{"formula": "Σ9 (221)[1-10] symmetric tilt grain boundary in face-centred cubic Cu with Te replacing Cu at the boundary", "case": "one Te atom per 0.39 nm² of boundary, pulled along its normal at 0 K with the lateral lattice held, 80-site bicrystal 5.1 Å across at its narrowest with boundaries 12 Å apart, strain counted from the clean bicrystal's length, tension positive", "xc": "DFT-r2SCAN", "remark": "a rearranged structure's, as it has already given way in part", "normal stress (at 15% strain) [GPa]": 9.1, "normal stress (at 18% strain) [GPa]": 10.3, "normal stress (at 18.75% strain) [GPa]": 10.4}